compound; space group; case; functional; relative coherence contribution to the lattice thermal conductivity at room temperature (BTE, HSE06, mass of one element modified) [%]; four-phonon scattering fraction for heat-carrying phonons at room temperature (BTE, HSE06, one element's mass changed) [%]; phonon mean free path at 50% cumulative lattice thermal conductivity at room temperature (BTE, HSE06, one element's mass changed) [nm]; a-axis lattice thermal conductivity at room temperature (BTE, HSE06, atomic mass of one element modified) [W/mK]; κph,b (300 K, HSE06 BTE, modified mass for one atomic species) [W/mK]; κ_lat,c (300 K, BTE, HSE06, mass substitution on one element) [W/mK]
CuTaO3; #12; temperature: 300, mass of: Cu, mass: 254.0; Boltzmann equation in the hybrid HSE06, with Cu's mass set to 254; 6.00; 14.0; 55.1; 4.07; 2.88; 5.06
ε-lutetium sulfide; -; temperature: 300, mass of: Lu, mass: 90.0; Boltzmann equation in the hybrid HSE06, with Lu's mass set to 90; 2.65; 5.3; 66.8; 6.33; 6.33; 7.85
ordered Mg0.2Hg0.8Te; #82; temperature: 300, mass of: Mg, mass: 200.6; Boltzmann equation in the hybrid HSE06, with Mg's mass set to 200.6; 7.47; 38.5; 68.5; 1.26; 1.26; 1.15